compound & case & theory & remark & result \\
\hline
SiO2 on Si(001) under 1.5% biaxial compression & mean line of the regular O atoms inside the amorphous SiO2 in a stack & r2SCAN ΔSCF on HSE06 geometries & one small model of the interface & O 1s peak position in binding energy (zero at the Si VBM, one-point experimental calibration) 532.74 eV \\
amorphous HfO2 with 6.7 OH per nm² & O atom (in CH3O3S; bonded to S, and to Hf of the surface; one of 2 alike) of reacted MeSO3H (split into CH3O3S (on Hf) and H (on O)), coverage 0.84 per nm² & HSE06 ΔSCF on r2SCAN+rVV10 geometries & its lab check passed, but had no case like this; one small patch, and a learned potential made the glass; other products may be lower & O 1s binding energy (referenced to the vacuum level of the adsorbate-free surface, calibrated to one measured line) 536.25 eV; O 1s binding energy shift relative to the substrate peak 1.90 eV \\
monoclinic HfO2(010) between TiN(001) electrodes with 3.7 more O per nm² & O atom (bonded to 1 H at 0.97 Å, 1 Ti at 2.05 Å and 1 Hf at 2.06 Å; bonded to the added H; 2.0 Å into the monoclinic HfO2(010) from the electrode's outer plane) at interstitial H (2.2 Å into the monoclinic HfO2(010) from the electrode's outer plane) in a stack & r2SCAN ΔSCF & atoms' shifts narrowly missed their lab check; one small model of the interface; the oxide's binding energies are probably too high & BE(O 1s) from the Fermi level after calibration against a single measured line 531.93 eV \\
clean (110) surface of RuAl & O atom (in C3H9OSi; bonded to Si, and to 2 Al and Ru of the surface) of reacted SiMe3(OMe) (split into C3H9OSi (on Al and Ru) and CH3 (on Al and Ru)), coverage 1.00 per nm² & r2SCAN ΔSCF on r2SCAN+rVV10 geometries & its lab check passed, but had no case like this; other products may be lower & O 1s core-electron binding energy (CEBE) from E$_F$ on a scale anchored to one measured line 531.33 eV \\
silicon (100) surface (2×1) whose dimers each carry one hydrogen atom and one OH group, with all the groups on the same side of the row & O atom (in C2H4O2; bonded to H and C) of reacted acetic acid (inserted into a surface Si-Si bond), coverage 0.85 per nm² & HSE06 ΔSCF on r2SCAN+rVV10 geometries & other products may be lower & O 1s binding energy (referenced to the vacuum level of the adsorbate-free surface, calibrated to one measured line) 537.38 eV \\
bare (0001) surface of α-Al$_2$O$_3$ & surface O atom (bonded to 2 Al, and to W of the adsorbate; 0.6 Å above the adsorbate-free surface's top heavy atom) beside intact adsorbed WF6, coverage 0.73 per nm² & r2SCAN ΔSCF on r2SCAN+rVV10 geometries & its lab check passed, but had no case like this; partly dissociated, with a bond stretched by over 18%; at best metastable, as a reacted form is lower; a bond of the surface opens; less sure, as electrons probably drifted into a level that the hole pulls down & O 1s binding energy (referenced to the vacuum level of the adsorbate-free surface, calibrated to one measured line) 537.21 eV; O 1s binding energy shift relative to the substrate peak 1.87 eV; O 1s core-level shift from the substrate line (final-state part only) -0.44 eV \\
α-cristobalite SiO$_2$(101) with 4.9 Q³ silanols/nm² & surface O atom (bonded to H and Si, and to Al of the adsorbate; donating an H bond to O; level with the adsorbate-free surface's top heavy atom) beside the adsorbed product of the step O-AlMe(OiPr)* + O3 → O-Al(OiPr)(OOOMe)* (earlier: AlMe2(OiPr) monomer binds at O-H and loses Me as CH4), coverage 0.61 per nm² & HSE06 ΔSCF on r2SCAN+rVV10 geometries & its lab check passed, but had no case like this; the product may have lower forms & O 1s binding energy (referenced to the vacuum level of the adsorbate-free surface, calibrated to one measured line) 539.64 eV; O 1s binding energy shift relative to the substrate peak 1.68 eV \\
Ru(0001), with a full layer of H in fcc hollows & O atom (bonded to Ru, and to Ru of the surface; one of 2 alike) of intact adsorbed RuO4, coverage 0.99 per nm² & PBEsol ΔSCF on r2SCAN+rVV10 geometries & its lab check passed, but had no case like this; at best metastable, as a reacted form is lower & O 1s core-electron binding energy (CEBE) from E$_F$ on a scale anchored to one measured line 529.77 eV \\
amorphous InGaZnO$_4$ surface at a coverage of 6.9 OH per nm² & surface O atom (bonded to Ga, and to Si of the adsorbate; 1.0 Å below the adsorbate-free surface's top heavy atom) beside reacted SiCl4 (split into Cl3Si (on O) and Cl (on Ga)), coverage 0.86 per nm² & HSE06 ΔSCF on r2SCAN+rVV10 geometries & its lab check passed, but had no case like this; one small patch, and a learned potential made the glass; the surface is metastable, as it has a lower form; other products may be lower & O 1s binding energy (referenced to the vacuum level of the adsorbate-free surface, calibrated to one measured line) 536.30 eV; O 1s binding energy shift relative to the substrate peak 1.77 eV \\
pristine CoSi$_2$(111) terminated by a complete Si–Co–Si triple layer & O atom (in C4CoO4; bonded to C; O-C 1.18 Å) of reacted Co2(CO)8 (split into 2 × C4CoO4 (on Co and Si)), coverage 0.91 per nm² & RPBE ΔSCF on r2SCAN+rVV10 geometries & its lab check passed, but had no case like this; other products may be lower & O 1s core-electron binding energy (CEBE) from E$_F$ on a scale anchored to one measured line 531.00 eV \\
pristine rhodium (111) substrate & O atom (bonded to C and Si, and to Rh of the surface) of intact adsorbed SiMe3(OMe), coverage 1.01 per nm² & r2SCAN ΔSCF on r2SCAN+rVV10 geometries & its lab check passed, but had no case like this & O 1s core-electron binding energy (CEBE) from E$_F$ on a scale anchored to one measured line 532.27 eV \\
amorphous SiO$_2$ film with Mo(110) top and bottom electrodes and 1.8 × 10¹⁴ cm⁻² of extra oxygen & O atom (bonded to 2 Si at 1.64 to 1.70 Å with an angle of 102°; 3.6 Å from the defect's centre; 3.2 Å into the amorphous SiO2 from the electrode's outer plane) at Cl on O's site (2.0 Å into the amorphous SiO2 from the electrode's outer plane) in a stack & r2SCAN ΔSCF & atoms' shifts narrowly missed their lab check; one small model of the interface; the stack has a lower, rebuilt form; includes a wider rearrangement of the stack; atoms move off their sites; the oxide's binding energies are probably too high & BE(O 1s) from the Fermi level after calibration against a single measured line 530.94 eV \\